DFT results

- monoclinic SnIn₂YSe₄ [P2/m, monoclinic], Bi_Sn center, sublattice concentration 1/4: r2SCAN D(E) averaged from about 0.4 eV below to about 0.4 eV above E_F 0.220 states/eV per atom
- trigonal W₂Ta₃TiN₆ [P3m1, trigonal], neutral V_N center (site 1 of 6), supercell of 48 atoms: r2SCAN D(E) averaged from about 0.4 eV below to about 0.4 eV above E_F 0.333 states/eV per atom, spin polarization near E_F -11.24 %, total magnetization of the cell 1.363 μB, highest spin magnetic moment among all atomic sites 0.218 μB
- orthorhombic TiOBr [Pmmn, orthorhombic], Cl_Br center, sublattice concentration 1/8: r2SCAN (remark: doubtful: the average over energy may be far from the value at the Fermi level itself, and can even change the other way) D(E) averaged from about 0.4 eV below to about 0.4 eV above E_F 0.473 states/eV per atom
- orthorhombic PtSi [Pnma], Zr substituting for Pt, 12.5% Zr: TM D(E) averaged from about 0.4 eV below to about 0.4 eV above E_F 0.385 states/eV per atom
- hexagonal Ga₅InSr₅ [P-6m2, hexagonal]: HSE06 D(E) averaged from about 0.4 eV below to about 0.4 eV above E_F 0.460 states/eV per atom
- rhombohedral Hf₅N₄ [R-3m, rhombohedral]: AM05 D(E) averaged from about 0.4 eV below to about 0.4 eV above E_F 0.422 states/eV per atom
- orthorhombic CoIr₂Mo [Cmcm, orthorhombic], neutral V_Co center, supercell of 32 atoms: r2SCAN (remark: doubtful: a missing or small moment may come from starting with too little spin, or none) D(E) averaged from about 0.4 eV below to about 0.4 eV above E_F 0.780 states/eV per atom
- RuCu8Al3 [P3m1]: HSE06 D(E) averaged from about 0.4 eV below to about 0.4 eV above E_F 0.271 states/eV per atom
- rhombohedral Ni₃MnTe₃Se [R3m, rhombohedral]: LDA D(E) averaged from about 0.4 eV below to about 0.4 eV above E_F 0.715 states/eV per atom
- tetragonal Co₂VGe [I4/mmm, tetragonal]: r2SCAN D(E) averaged from about 0.4 eV below to about 0.4 eV above E_F 0.576 states/eV per atom, spin polarization near E_F 97.45 %, shear modulus (VRH average) 90.38 GPa, VRH Young's modulus 238.5 GPa, second-order elastic constant C11 373.7 GPa, second-order elastic constant C12 96.60 GPa
- SrLaO [P-1]: r2SCAN+D3(BJ)-ATM D(E) averaged from about 0.4 eV below to about 0.4 eV above E_F 0.860 states/eV per atom
- rhombohedral SiTe [R-3m, rhombohedral]: rVV10 (remark: doubtful) D(E) averaged from about 0.4 eV below to about 0.4 eV above E_F 0.278 states/eV per atom
- ScPt2Sn [P63/mmc], neutral Sc interstitial, 32-atom cell: HSE06 D(E) averaged from about 0.4 eV below to about 0.4 eV above E_F 0.226 states/eV per atom
- CrMn2Si [P4/mmm]: PBEsol D(E) averaged from about 0.4 eV below to about 0.4 eV above E_F 0.777 states/eV per atom
- trigonal Nb₂TaN₃ [P-3m1, trigonal], neutral V_N center (site 2 of 4), supercell of 48 atoms: HSE06 D(E) averaged from about 0.4 eV below to about 0.4 eV above E_F 0.151 states/eV per atom
- monoclinic Mo₃Zr₂Si₄ [P2₁/c, monoclinic]: HSE03 D(E) averaged from about 0.4 eV below to about 0.4 eV above E_F 0.489 states/eV per atom
- hexagonal Mn₂Ge [P6₃/mmc, hexagonal]: vdW-DF-cx D(E) averaged from about 0.4 eV below to about 0.4 eV above E_F 0.981 states/eV per atom, spin polarization near E_F -12.32 %, highest spin magnetic moment among all atomic sites 2.222 μB
- tetragonal Pt₃NiSr₂Ge₄ [P-4m2, tetragonal]: HSE06 (remark: doubtful: the cells may differ in a second way, such as a distortion that only some of them made, so their differences needn't come from the stated change) D(E) averaged from about 0.4 eV below to about 0.4 eV above E_F 0.368 states/eV per atom
- trigonal ordered Hf₀.₂Ti₀.₈Te₂ [P-3m1, trigonal], neutral V_Te center (site 5 of 5), supercell of 45 atoms: r2SCAN+D3(BJ) D(E) averaged from about 0.4 eV below to about 0.4 eV above E_F 0.514 states/eV per atom
- hexagonal SnCu₃ [P6₃/mmc, hexagonal], Mn_Cu center, sublattice concentration 1/18: HSE06 D(E) averaged from about 0.4 eV below to about 0.4 eV above E_F 0.233 states/eV per atom, spin polarization near E_F 1.02 %, total magnetization of the cell 4.212 μB, highest spin magnetic moment among all atomic sites 4.312 μB
- HfRe3S4Te4 [R3m], neutral Hf interstitial, 24-atom cell: TM D(E) averaged from about 0.4 eV below to about 0.4 eV above E_F 0.388 states/eV per atom
- Ti2GaC MAX phase [P63/mmc], Ge substituting for C, 1 in 8: LDA D(E) averaged from about 0.4 eV below to about 0.4 eV above E_F 0.440 states/eV per atom
- cubic ZnCo₂Mn [Fm-3m, cubic]: OFR2 D(E) averaged from about 0.4 eV below to about 0.4 eV above E_F 0.987 states/eV per atom, spin polarization near E_F 37.28 %, highest spin magnetic moment among all atomic sites 2.468 μB
- triclinic AlAu₈Pd₂ [P-1, triclinic]: HSE06 D(E) averaged from about 0.4 eV below to about 0.4 eV above E_F 0.283 states/eV per atom